Calculated properties

1. fluorine-passivated Si(100)-2×1 surface with a single F on every dimer atom, Si atom (in Cl2HSi; bonded to H and 2 Cl, and to F of the surface) of reacted SiHCl3 (split into Cl2FHSi (with F from the slab, with no bond to the surface) and Cl (on Si)), coverage 0.85 per nm²: r2SCAN on r2SCAN+rVV10 geometries (remark: other products may be lower) ground-state q_Bader(Si) 2.93 e, final-state Bader charge of Si, including the core-hole charge 2.53 e, number of electrons gained by the adsorbate on core-hole formation from Bader analysis, which overestimates the charge transfer 0.21
2. clean Ru(0001) surface, RuO4 adsorbed on a full inhibitor layer of ethanethiol (bound by EtSH → C2H5S* + ½ H2; 6.3 per nm²), 1.57 nm² cell: optB88-vdW//r2SCAN+rVV10 (remark: not checked against measurements; it binds more strongly between the inhibitors; the adsorbed precursor is ionized, so this holds only at about one per cell) molecular E_ads, negative for exothermic adsorption -1.16 eV
3. MgPd2 (Pnma, No. 62), r2SCAN structure, axes b < a < c: LAK areal ballistic conductance for transport normal to the (001) plane 0.448 ×10¹⁵ S/m², areal ballistic conductance for transport normal to the (100) plane 0.473 ×10¹⁵ S/m², areal ballistic conductance for transport normal to the (010) plane 0.289 ×10¹⁵ S/m², areal ballistic conductance for transport normal to the (110) plane 0.385 ×10¹⁵ S/m², areal ballistic conductance for transport normal to the (101) plane 0.477 ×10¹⁵ S/m², areal ballistic conductance for transport normal to the (011) plane 0.337 ×10¹⁵ S/m²
4. Co at the coincidence interface of Cu(111) with Ta-terminated trigonal Ta2N(0001), one solute atom per 0.72 nm², matched at 13:9 surface cells, rotated by 13.9°, Ta2N strained by -1.2% and -1.2%: r²SCAN (remark: not checked against measurements; an idealized interface, with no sites tried inside the Ta2N; the conductor would break within itself first) ΔE_seg^s, bulk Cu substitutional site → Ta2N fracture surface (negative if segregation is favored) -0.20 eV
5. Pca2_1 HfO2 (111) slab in vacuum (3 cation layers), polar axis c, with 1 × (OH⁻ added on the positive face and H⁺ added on the negative face) per 45 Å² cell: r2SCAN+rVV10 (remark: not checked against measurements) mean bond distance to the cations for 2-coordinate OH on the negatively polarised face 2.19 angstrom, Bader charge averaged over OH species bonded to 2 cations at the surface with negative bound charge -0.70 e
6. low-density amorphous structure of InGaZnO4 at 5.24 grams per cubic centimetre, O atom (bonded to 1 In and 2 Ga; 2.90 Å from the defect) at interstitial H (charge +1; as a hydroxyl; nearest metals Ga at 2.4 Å, Ga at 2.5 Å, Ga at 2.5 Å, Ga at 2.6 Å and Zn at 2.8 Å): HSE06 on r2SCAN geometries (remark: such values missed their lab check; a learned potential made the glass) ¹⁷O C_Q 5.11 MHz
7. β-Si3N4(0001) slab terminated by 6.0 NH2 and 6.0 NH per square nanometer of surface, C atom (in C6O6W; bonded to O and W, and to N of the surface) of reacted W(CO)6 (turned into C6H2NO6W (with NH2 from the slab, on Si)), coverage 0.67 per nm²: r2SCAN on r2SCAN+rVV10 geometries (remark: other products may be lower; less sure, as electrons probably drifted into a level that the hole pulls down) final-state Bader charge of C, including the core-hole charge 0.13 e, number of electrons gained by the adsorbate on core-hole formation from Bader analysis, which overestimates the charge transfer 0.92
8. layered hexagonal (held flat) AlN with Sc on 20.8% of the cation sites, stress-free, one quasi-random Al38Sc10N48 cell: GGA-PBEsol (remark: not checked against measurements) energy relative to the wurtzite-type (B4) structure 95.9 meV per formula unit